Within rev-vdW-DF2, Ba2IrRhNb2F2 [P-4m2] is found to have a density of states within about 0.2 eV of the Fermi energy of 0.947 states/eV per atom. Within vdW-DF, HfSbTe₄ [C2/m, no. 12] is found to have a density of states within about 0.2 eV of the Fermi energy of 0.478 states/eV per atom.